Calculated properties

formula; space group; case; method; remark; result
RhPdCuAl; F-43m; v(Rh)× defect, 32-atom supercell, elemental reference states; PBEsol; -; defect formation energy 1.50 eV
Y3CuAl3Si2; P-62m; -; PET-OMAD-S (machine-learned potential); -; bulk modulus B_0 87 GPa
paramontroseite VO2; -; -; PBEsol+DMFT; -; "highest long-lived on-site d-electron moment in the paramagnetic (PM) phase 0.704 Bohr magnetons; maximum equal-time d-shell moment 1.585 Bohr magnetons"
BaMo2F8(010) slab; Immm; 4.2-Å-thick slab; HSE06; not the ground state; E_vac − E_VBM 6.28 eV
Mn4GeS8; R-3m; N(i)× defect, 26-atom host supercell; PBEsol+DMFT; -; "highest long-lived on-site d-electron moment in the paramagnetic (PM) phase 3.883 Bohr magnetons; maximum equal-time d-shell moment 4.008 Bohr magnetons"
FeNi2; -; (001) slab, approximately 9 Å thick, with Pt on the outermost Fe sites; EV93; -; "near-Fermi-level density of states (DOS, window half-width ≈ 0.2 eV) 0.955 states/eV per atom; near-E_F spin polarization -54.96 %; maximum site-projected spin moment 2.841 Bohr magnetons"
TaIr; Pmma; -; rVV10; -; near-Fermi-level density of states (DOS, window half-width ≈ 0.4 eV) 0.778 states/eV per atom
RbMnCl3; P4/mbm; -; PBEsol+DMFT; not the ground state; "highest long-lived on-site d-electron moment in the paramagnetic (PM) phase 4.855 Bohr magnetons; maximum equal-time d-shell moment 4.869 Bohr magnetons"
rocksalt ScP; Fm-3m; v(P)× defect, P-rich case, periodic cell with 32 atoms; PET-OMat-S (machine-learned potential); -; defect formation energy 2.67 eV
Na2CrF4(010) slab; P21/c; 18.7-Å-thick slab; r²SCAN; -; maximum site-projected spin moment 3.265 Bohr magnetons
CuAlSSe; Cc; -; PBEsol; without LO-TO splitting; highest Γ-point phonon frequency 424 cm-1
kotulskite (PdTe); -; (11-20)-oriented surface, 12.5-Å-thick slab; HSE12s; -; workfunction 4.88 eV
Zn2InAl3O8; R-3m; Ge(In) defect, on 1 of 4 sublattice sites; HSE06; -; "calculated maximum bandgap in the neighbourhood of the Fermi energy 4.304 eV; calculated E_LUMO − E_HOMO 0.000 eV"
PtSSe; Pm; -; rVV10; -; near-Fermi-level density of states (DOS, window half-width ≈ 0.4 eV) 0.203 states/eV per atom
Ba2F2BrI; P4mm; v(F)× defect, 24-atom host supercell; r²SCAN; -; "calculated maximum bandgap in the neighbourhood of the Fermi energy 3.277 eV; calculated E_LUMO − E_HOMO 1.021 eV"
Hf2SnSe6; P-31m; isolated sheet, 2-layer; HSE06+D3; -; E_vac − E_VBM 6.36 eV
Na2NiFeF7; Imma; Co substituting for Ni, 1 in 4; HSE06; not the ground state; "calculated E_LUMO − E_HOMO 2.412 eV; cell spin magnetic moment 29 Bohr magnetons; maximum site-projected spin moment 4.272 Bohr magnetons"
CaAl2Te4(100) slab; I422; 4.0-Å-thick slab; r²SCAN; -; CBM depth below vacuum 3.29 eV
V5MnRu6; Cmmm; -; r²SCAN; not the ground state; "near-Fermi-level density of states (DOS, window half-width ≈ 0.4 eV) 0.876 states/eV per atom; near-E_F spin polarization 40.73 %; maximum site-projected spin moment 3.724 Bohr magnetons"
Sc3In2GaN6; P-3m1; O(i)× defect, 36-atom supercell, elemental reference states; PBEsol; -; defect formation energy -0.06 eV
WP2; Cmc21; C substituting for P (5-fold site), 12.5% C; r²SCAN; -; "lattice parameter along the a axis 3.153 Å; unit-cell edge length b 10.97 Å; c-axis lattice parameter 4.886 Å; average nearest-neighbor distance at the doped site 1.863 Å; atomic volume change ΔΩ/Ω_0 -4.708 %"
YScRhNi; F-43m; Sc(Rh)× defect, 32-atom supercell, elemental reference states; r²SCAN; -; defect formation energy 2.89 eV
SrZn2GeSi; I4mm; -; N12; -; near-Fermi-level density of states (DOS, window half-width ≈ 0.2 eV) 0.234 states/eV per atom
Pb5Sn3S4Se4; Pmm2; -; PBEsol; -; calculated E_LUMO − E_HOMO 0.000 eV
CaCu3Sn4O12; Im-3; S(O) defect, on 1 of 24 sublattice sites; HSE06; -; "calculated maximum bandgap in the neighbourhood of the Fermi energy 2.489 eV; calculated E_LUMO − E_HOMO 2.489 eV; cell spin magnetic moment 6 Bohr magnetons; maximum site-projected spin moment 0.760 Bohr magnetons"
Ti5Ge3O; P63/mcm; neutral O vacancy, 36-atom cell; r²SCAN; -; near-Fermi-level density of states (DOS, window half-width ≈ 0.4 eV) 0.557 states/eV per atom
BaIn4Ga3; P4/mmm; v(Ga)× defect (8-fold site), 32-atom host supercell; r²SCAN; -; near-Fermi-level density of states (DOS, window half-width ≈ 0.4 eV) 0.306 states/eV per atom
Al4PAsSb2(11-20) slab; P3m1; 4.1-Å-thick slab; PBEsol; -; E_vac − E_VBM 5.52 eV
Ag2Nb3Se6Te(010) slab; Amm2; 5.1-Å-thick slab; r²SCAN; -; "⟨d_NN⟩ 2.542 Å; film thickness t from the outermost nuclear positions 3.917 Å; shortest interatomic distance 2.426 Å"
Nb2CoSi2; C2/m; -; PET-OMat-S (machine-learned potential); -; average volume per atom 14.4 Å³/atom
CdZn3Se2Te2; Cm; (010) surface, 8.4 Å film; HISS; -; calculated electronic band gap 2.98 eV
InAl4P3Sb2; Cm; C(P) defect (site 3 of 3), on 1 of 9 sublattice sites; LDA; doubtful: it includes the strain energy of another functional's geometry; substitutional energy 2.03 eV